With r2SCAN+rVV10, we obtain for PhSH adsorbed on 4H-SiC(0001), with one OH on each top Si atom (intact molecule, surface coverage 1.02 nm^-2) (remark: an idealized termination) a substrate deformation energy E_def,sub of 0.07 eV, a distortion energy of the adsorbate, E_dist,ads of 0.03 eV, an interaction energy between the distorted adsorbate and distorted surface of -0.69 eV and an adsorption energy contribution from nonlocal vdW correlation of -0.40 eV.

Calculations on SiMe3(NMe2) adsorbed on amorphous Si2N2O with 1.7 NH2, 3.4 OH and 3.4 NH per nm² (intact molecule, surface coverage 0.85 nm^-2) with r2SCAN+rVV10 (remark: one small patch, and a learned potential made the glass; the surface is metastable, as it has a lower form) yield a substrate deformation energy E_def,sub of 0.15 eV, a distortion energy of the adsorbate, E_dist,ads of 0.03 eV, an interaction energy between the distorted adsorbate and distorted surface of -0.98 eV and an adsorption energy contribution from nonlocal vdW correlation of -0.41 eV.

Calculations on SiI4 adsorbed on a free monolayer of MoS2 (coverage 0.72 per nm², intact) with r2SCAN+rVV10 yield a substrate deformation energy E_def,sub of 0.00 eV, a distortion energy of the adsorbate, E_dist,ads of 0.00 eV, an interaction energy between the distorted adsorbate and distorted surface of -0.55 eV, an adsorption energy contribution from nonlocal vdW correlation of -0.44 eV, an adsorption-induced change in zero-point energy of 0.01 eV and a highest harmonic wavenumber of the adsorbate of 407 cm-1.

With r2SCAN+rVV10, we obtain for Al(NMe2)3 adsorbed on Ir(111), with a quarter layer of O in fcc hollows (2×2) (coverage 0.98 per nm², intact) a substrate deformation energy E_def,sub of 0.29 eV, a distortion energy of the adsorbate, E_dist,ads of 1.67 eV, an interaction energy between the distorted adsorbate and distorted surface of -5.48 eV and an adsorption energy contribution from nonlocal vdW correlation of -1.10 eV.

With r2SCAN+rVV10, we obtain for acetic acid adsorbed on bare C54-TiSi2(001) (intact molecule, surface coverage 0.64 nm^-2) (remark: the thin slab distorts; the surface is metastable, as it has a lower form) a substrate deformation energy E_def,sub of 0.19 eV, a distortion energy of the adsorbate, E_dist,ads of 3.71 eV, an interaction energy between the distorted adsorbate and distorted surface of -6.14 eV and an adsorption energy contribution from nonlocal vdW correlation of -0.34 eV.

Calculations on C2H2 adsorbed on Cl-terminated Si(100)-(2×1) with one Cl per dimer atom (intact molecule, surface coverage 0.85 nm^-2) with r2SCAN+rVV10 (remark: at best metastable, as a reacted form is lower in r2SCAN+rVV10) yield a substrate deformation energy E_def,sub of 0.00 eV, a distortion energy of the adsorbate, E_dist,ads of 0.00 eV, an interaction energy between the distorted adsorbate and distorted surface of -0.15 eV, an adsorption energy contribution from nonlocal vdW correlation of -0.09 eV, an adsorption-induced change in zero-point energy of 0.02 eV and a highest harmonic wavenumber of the adsorbate of 3509 cm-1.

Calculations on tricarbonyl(1,3-cyclohexadiene)ruthenium adsorbed on Co(0001), with a full layer of H in fcc hollows (intact molecule, surface coverage 1.19 nm^-2) with r2SCAN+rVV10 yield a substrate deformation energy E_def,sub of 0.00 eV, a distortion energy of the adsorbate, E_dist,ads of 0.01 eV, an interaction energy between the distorted adsorbate and distorted surface of -0.62 eV and an adsorption energy contribution from nonlocal vdW correlation of -0.52 eV.

Calculations on BCl3 adsorbed on bare MgO(100) (coverage 0.71 per nm², intact) with r2SCAN+rVV10 (remark: a bond of the surface opens) yield a substrate deformation energy E_def,sub of 1.07 eV, a distortion energy of the adsorbate, E_dist,ads of 2.25 eV, an interaction energy between the distorted adsorbate and distorted surface of -5.59 eV, an adsorption energy contribution from nonlocal vdW correlation of -0.33 eV, an adsorption-induced change in zero-point energy of 0.03 eV and a highest harmonic wavenumber of the adsorbate of 1003 cm-1.

With r2SCAN+rVV10, we obtain for Hf(OiPr)4 adsorbed on bare Cu2O(111) (coverage 0.81 per nm², intact) a substrate deformation energy E_def,sub of 1.13 eV, a distortion energy of the adsorbate, E_dist,ads of 1.97 eV, an interaction energy between the distorted adsorbate and distorted surface of -7.00 eV and an adsorption energy contribution from nonlocal vdW correlation of -1.30 eV.

With r2SCAN+rVV10, we obtain for Mo(C6H6)2 adsorbate on a dried a-SiO2 slab with strained, exposed Si and 1.4 free OH groups/nm² (intact molecule, surface coverage 0.69 nm^-2) (remark: one small patch, and a learned potential made the glass; the surface is metastable, as it has a lower form) a substrate deformation energy E_def,sub of 1.50 eV, a distortion energy of the adsorbate, E_dist,ads of 0.53 eV, an interaction energy between the distorted adsorbate and distorted surface of -2.99 eV and an adsorption energy contribution from nonlocal vdW correlation of -0.61 eV.

Calculations on SO2 on unpassivated, bare Mo(110) (intact molecule, surface coverage 0.89 nm^-2) with r2SCAN+rVV10 (remark: at best metastable, as a reacted form is lower in r2SCAN+rVV10) yield a substrate deformation energy E_def,sub of 0.22 eV, a distortion energy of the adsorbate, E_dist,ads of 2.67 eV, an interaction energy between the distorted adsorbate and distorted surface of -6.45 eV, an adsorption energy contribution from nonlocal vdW correlation of -0.34 eV, an adsorption-induced change in zero-point energy of 0.01 eV and a highest harmonic wavenumber of the adsorbate of 611 cm-1.

Calculations on aniline adsorbed on bare anatase TiO2(101) (coverage 0.86 per nm², intact) with r2SCAN+rVV10 yield a substrate deformation energy E_def,sub of 0.24 eV, a distortion energy of the adsorbate, E_dist,ads of 0.04 eV, an interaction energy between the distorted adsorbate and distorted surface of -1.74 eV and an adsorption energy contribution from nonlocal vdW correlation of -0.43 eV.

With r2SCAN+rVV10, we obtain for EtCOOH adsorbed on bare α-Al2O3(0001) (intact molecule, surface coverage 0.73 nm^-2) (remark: at best metastable, as a reacted form is lower in r2SCAN+rVV10) a substrate deformation energy E_def,sub of 0.37 eV, a distortion energy of the adsorbate, E_dist,ads of 0.15 eV, an interaction energy between the distorted adsorbate and distorted surface of -2.29 eV and an adsorption energy contribution from nonlocal vdW correlation of -0.29 eV.

Calculations on thiophene adsorbed on bare α-MoO3(010) (coverage 0.77 per nm², intact) with r2SCAN+rVV10 (remark: the gap nearly closes, so it's sensitive to the cell and method) yield a substrate deformation energy E_def,sub of 0.01 eV, a distortion energy of the adsorbate, E_dist,ads of 0.00 eV, an interaction energy between the distorted adsorbate and distorted surface of -0.37 eV and an adsorption energy contribution from nonlocal vdW correlation of -0.23 eV.

Calculations on TiN(111) with a full layer of O in place of the next N layer, with adsorbed H2 (intact molecule, surface coverage 1.08 nm^-2) with r2SCAN+rVV10 (remark: an idealized termination) yield a substrate deformation energy E_def,sub of 0.00 eV, a distortion energy of the adsorbate, E_dist,ads of 0.00 eV, an interaction energy between the distorted adsorbate and distorted surface of -0.04 eV, an adsorption energy contribution from nonlocal vdW correlation of -0.04 eV, an adsorption-induced change in zero-point energy of 0.03 eV and a highest harmonic wavenumber of the adsorbate of 4411 cm-1.

With r2SCAN+rVV10, we obtain for SiH(NMe2)3 adsorbed on AlN(0001), with NH2 on three in four of the top Al atoms and NH3 on the rest (intact molecule, surface coverage 1.00 nm^-2) (remark: the slab has an unscreened polarization field) a substrate deformation energy E_def,sub of 0.01 eV, a distortion energy of the adsorbate, E_dist,ads of 0.03 eV, an interaction energy between the distorted adsorbate and distorted surface of -0.65 eV and an adsorption energy contribution from nonlocal vdW correlation of -0.47 eV.

With r2SCAN+rVV10, we obtain for aniline adsorbed on hydroxylated monoclinic HfO2(001), with 7.6 bridging OH per nm² (intact molecule, surface coverage 0.95 nm^-2) a substrate deformation energy E_def,sub of 0.41 eV, a distortion energy of the adsorbate, E_dist,ads of 0.03 eV, an interaction energy between the distorted adsorbate and distorted surface of -1.72 eV and an adsorption energy contribution from nonlocal vdW correlation of -0.41 eV.

Calculations on aniline adsorbed on bare Rh(111) (coverage 1.01 per nm², intact) with r2SCAN+rVV10 yield a substrate deformation energy E_def,sub of 0.32 eV, a distortion energy of the adsorbate, E_dist,ads of 1.42 eV, an interaction energy between the distorted adsorbate and distorted surface of -5.06 eV and an adsorption energy contribution from nonlocal vdW correlation of -0.85 eV.

Calculations on H2O on unpassivated, bare Cu(110) (intact molecule, surface coverage 0.93 nm^-2) with r2SCAN+rVV10 yield a substrate deformation energy E_def,sub of 0.03 eV, a distortion energy of the adsorbate, E_dist,ads of 0.00 eV, an interaction energy between the distorted adsorbate and distorted surface of -0.65 eV, an adsorption energy contribution from nonlocal vdW correlation of -0.13 eV, an adsorption-induced change in zero-point energy of 0.06 eV and a highest harmonic wavenumber of the adsorbate of 3727 cm-1.

Calculations on HCl adsorbed on Cl-terminated Ge(100)-(2×1) with one Cl per dimer atom (intact molecule, surface coverage 0.78 nm^-2) with r2SCAN+rVV10 yield a substrate deformation energy E_def,sub of 0.00 eV, a distortion energy of the adsorbate, E_dist,ads of 0.00 eV, an interaction energy between the distorted adsorbate and distorted surface of -0.16 eV, an adsorption energy contribution from nonlocal vdW correlation of -0.08 eV, an adsorption-induced change in zero-point energy of 0.02 eV and a highest harmonic wavenumber of the adsorbate of 2928 cm-1.

Calculations on Zr(NEtMe)4 adsorbed on bare bixbyite Y2O3(111) (intact molecule, surface coverage 0.52 nm^-2) with r2SCAN+rVV10 yield a substrate deformation energy E_def,sub of 0.50 eV, a distortion energy of the adsorbate, E_dist,ads of 1.39 eV, an interaction energy between the distorted adsorbate and distorted surface of -5.24 eV and an adsorption energy contribution from nonlocal vdW correlation of -1.10 eV.

With r2SCAN+rVV10, we obtain for atomic F adsorbed on W(110), with half a layer of O in threefold hollows (2×1) (coverage of 0.88 nm⁻²) a substrate deformation energy E_def,sub of 0.10 eV, an interaction energy between the distorted adsorbate and distorted surface of -4.98 eV, an adsorption energy contribution from nonlocal vdW correlation of -0.11 eV, an adsorption-induced change in zero-point energy of 0.05 eV and a highest harmonic wavenumber of the adsorbate of 445 cm-1.

Calculations on N2 adsorbate on hydroxylated hexagonal wurtzite ZnO(10-10) with surface densities of 3.0 nm⁻² terminal OH, 3.0 nm⁻² bridging OH and 3.0 nm⁻² H2O (intact molecule, surface coverage 0.75 nm^-2) with r2SCAN+rVV10 yield a substrate deformation energy E_def,sub of 0.00 eV, a distortion energy of the adsorbate, E_dist,ads of 0.00 eV, an interaction energy between the distorted adsorbate and distorted surface of -0.18 eV, an adsorption energy contribution from nonlocal vdW correlation of -0.11 eV, an adsorption-induced change in zero-point energy of 0.01 eV and a highest harmonic wavenumber of the adsorbate of 2423 cm-1.

With r2SCAN+rVV10, we obtain for Si(nPr)Cl3 adsorbed on bare monoclinic WO3(001) (coverage 0.92 per nm², intact) (remark: at best metastable, as a reacted form is lower in r2SCAN+rVV10) a substrate deformation energy E_def,sub of 0.08 eV, a distortion energy of the adsorbate, E_dist,ads of 0.07 eV, an interaction energy between the distorted adsorbate and distorted surface of -0.99 eV and an adsorption energy contribution from nonlocal vdW correlation of -0.57 eV.